DFT results

- ScYGe₂ (space group Pmmn): r2SCAN formation enthalpy -0.91 eV atom⁻¹
- HfO2: monoclinic HfO2 with 1 Ag, 1 F and 1 H added, in charge state +2, structure 72155e: our DFT code (PBEsol) ΔE vs. initial structure -0.27 eV
- LaYSe3 (space group Pnma): r2SCAN formation enthalpy -2.28 eV atom⁻¹
- TlPd2Se3 (space group R-3m): r2SCAN+rVV10 magnetization M 0.00 Bohr magnetons per atom
- ThCe₃N₄ (space group Pm-3m): r2SCAN formation enthalpy -1.72 eV atom⁻¹
- Ru₄CaLiP₄ (space group Cmmm), (001) surface: RPBE nitrogen adsorption energy calculated with the RPBE functional -0.27 eV
- ThNi2Si2 (space group I4/mmm), (101) surface, no spin: PBE surface energy per unit area 1.72 J/m2
- Pt2NiAl (space group P4/mmm): r2SCAN magnetization M 0.21 Bohr magnetons per atom
- Cu₂NpAs₂ (space group P-3m1): r2SCAN mass density 9.01 g cm⁻³, atomization energy per atom 4.21 eV atom⁻¹, DOS(E_F) 0.49 per eV per atom
- GaSb, doped with 10^18.8 cm⁻³ Mg, grown at 690 °C with anion share 0.5 and 10^−1 bar of hydrogen, annealed at 450 °C: our DFT code (r2SCAN) base-10 logarithm of the hole concentration per cm³ 19.02, log10 of the compensating charge concentration in cm⁻³ 12.51, solid solubility as log10(atoms/cm³) 19.97, supersaturation Δμ -0.377 eV
- Al: PBE mass density 2.72 g cm⁻³, signed distance to the hull of all other phases (positive above) 1 meV atom⁻¹, atomization energy per atom 3.43 eV atom⁻¹, DOS(E_F) 0.40 per eV per atom [experiment: density 2.7 g/cm³ (cubic, 293 K), cohesive energy 3.42 eV per atom (sublimation energy)]
- Pd(100)|NiO|NiO|MgO at −0.7% strain: PBE+U work function 3.70 eV, energy of ordering 91.0 meV, W_sep 0.815 J/m2
- fcc La, (111) surface: r2SCAN surface energy per unit area 0.73 J/m2
- Cd₂K₂O₃ (space group P2₁/c): HSE06 calculated E_g 1.93 eV
- GaLaO₃ (space group Imma): r2SCAN mass density 7.23 g cm⁻³, atomization energy per atom 6.02 eV atom⁻¹ [experiment: GaLaO3 (perovskite, Pnma): density 7.208 g/cm³ (from unit-cell volume)]
- Al₂LuLaO₆ (space group Pmn2₁): r2SCAN+rVV10 formation enthalpy -3.65 eV atom⁻¹
- Sb₃TeI₇ (space group P3m1): HSE06 calculated E_g 2.01 eV
- CaHBr (space group P4/nmm): r2SCAN magnetization M 0.00 Bohr magnetons per atom
- (2/3 NC + 1/3 As)/3C-SiC(111) (C face, ε = +3%): our DFT code (LDA) (remark: counted from the hydrogen-terminated face) surface stress change -6.28 N/m
- TlSbF₆ (space group R-3): r2SCAN+rVV10 formation enthalpy -2.50 eV atom⁻¹
- Ba defect in Al₇Ga₁₄In₁₅N₃₆ (layer thickness 10 nm): VASP (PBE+U) energy of the defect level above the VB edge 1.072 eV, electron capture barrier height 0.215 eV, base-10 logarithm of the SRH lifetime τ_SRH -7.34 s, log₁₀ η_int at 10 A/cm² 1.29 %
- PbKF₃ (space group R3c): HSE06 calculated E_g 5.33 eV
- L21 AlZrNi₂, (111) surface, without spin polarization: r2SCAN surface energy per unit area 2.09 J/m2
- Ba₂As₂O₇ (space group Pnma): r2SCAN stabilisation energy of the self-trapped hole relative to the delocalised hole 0.84 eV, separation between the STH level and the top of the valence band 2.29 eV